Task: estimate the r2SCAN meta-GGA result for tetragonal Co2Hf2La [I4/mmm].
Answer: enthalpy of formation -0.08 eV atom⁻¹

Q: What does r2SCAN+rVV10 give for tetragonal FeCoSe2 [P-4m2]?
A: The enthalpy of formation is -0.32 eV atom⁻¹.

Task: estimate the r2SCAN+rVV10 result for monoclinic VOF3 [P21/c].
Answer: enthalpy of formation -2.88 eV atom⁻¹

Q: What does r2SCAN+rVV10 give for monoclinic Sn2CdS2Br2 [C2/m]?
A: The enthalpy of formation is -0.72 eV atom⁻¹.

Q: What does r2SCAN meta-GGA give for tetragonal RuO2F2 [P41212]?
A: The enthalpy of formation is -1.28 eV atom⁻¹.

Task: estimate the r2SCAN+rVV10 result for Ag2TeSeS2 [Cc].
Answer: enthalpy of formation -0.08 eV atom⁻¹

Task: estimate the r2SCAN meta-GGA result for ScZr2 [Cmcm].
Answer: enthalpy of formation -0.01 eV atom⁻¹

Q: What does r2SCAN meta-GGA give for orthorhombic ScTbO3 [Pnma]?
A: The enthalpy of formation is -3.87 eV atom⁻¹.

Task: estimate the r2SCAN meta-GGA result for tetragonal CoCrCaP2 [I-4m2].
Answer: enthalpy of formation -0.81 eV atom⁻¹

Q: What does r2SCAN+rVV10 give for BaAg2SiSe4 [I222]?
A: The enthalpy of formation is -0.92 eV atom⁻¹.

Q: What does r2SCAN+rVV10 give for Cs3La2PuS6 [C2/m]?
A: The enthalpy of formation is -2.11 eV atom⁻¹.

Task: estimate the r2SCAN meta-GGA result for tetragonal GaInZnPd [I4mm].
Answer: enthalpy of formation -0.27 eV atom⁻¹

Task: estimate the r2SCAN meta-GGA result for orthorhombic Ga6Ni5Sc3 [Pmmn].
Answer: enthalpy of formation -0.60 eV atom⁻¹

Q: What does r2SCAN+U+rVV10 give for monoclinic Fe2CoBr8 [C2/m]?
A: The enthalpy of formation is -0.61 eV atom⁻¹.

Q: What does r2SCAN+rVV10 give for orthorhombic SnCs2Te4 [Pnma]?
A: The enthalpy of formation is -0.78 eV atom⁻¹.

Task: estimate the r2SCAN+rVV10 result for orthorhombic Ga4AgSe7 [Pmn21].
Answer: enthalpy of formation -0.51 eV atom⁻¹

Task: estimate the r2SCAN meta-GGA result for rhombohedral Sr24Ba5 [R3m].
Answer: enthalpy of formation 0.02 eV atom⁻¹

Task: estimate the r2SCAN meta-GGA result for orthorhombic AuBiO3 [Cmcm].
Answer: enthalpy of formation -0.65 eV atom⁻¹

Task: estimate the r2SCAN meta-GGA result for monoclinic In5Ti5Hf2 [C2/m].
Answer: enthalpy of formation -0.20 eV atom⁻¹

Task: estimate the r2SCAN+rVV10 result for rhombohedral CsAtCl2 [R-3m].
Answer: enthalpy of formation -1.41 eV atom⁻¹

Task: estimate the r2SCAN meta-GGA result for monoclinic GaPt3Mn2 [C2/m].
Answer: enthalpy of formation -0.72 eV atom⁻¹

Q: What does r2SCAN meta-GGA give for Sr2Ag6P5 [I4/mmm]?
A: The enthalpy of formation is -0.38 eV atom⁻¹.

Task: estimate the r2SCAN meta-GGA result for orthorhombic Zr2HfN3 [Immm].
Answer: enthalpy of formation -1.92 eV atom⁻¹

Task: estimate the r2SCAN meta-GGA result for hexagonal MnZr6S2 [P-62m].
Answer: enthalpy of formation -0.75 eV atom⁻¹